Calculated properties

Compound & Space group & System & Method & Result \\
\hline
Sr$_{2}$ZnO$_{3}$ & Pnma, orthorhombic & - & DFT-r2SCAN & theoretical band gap 3.3 eV \\
NbS3-I & P-1 & (001) surface, ending in 2 S over 2 S and Nb & r2SCAN+rVV10 & surface energy 0.2 J/m² \\
Al2Ge2O7 & P21/c & (010) surface, ending in 2 O over Al, from the bulk band edges & DFT-HSE06 & electron affinity 3.7 eV \\
YAlF$_{6}$ & Fm$\bar{3}$m, cubic & Zr incorporated on the Y sublattice & DFT-HSE06 & transition level above valence band (+1/0) 7.22 eV; transition level below conduction band (+1/0) 2.34 eV; transition level above valence band (0/-1) 9.34 eV; transition level below conduction band (0/-1) 0.22 eV \\